First-principles data

LiSr2TaO5 (Imma), (001) facet
functional: r2SCAN meta-GGA
remark: perhaps lowered by a distortion
surface energy γ: 0.88 J/m^2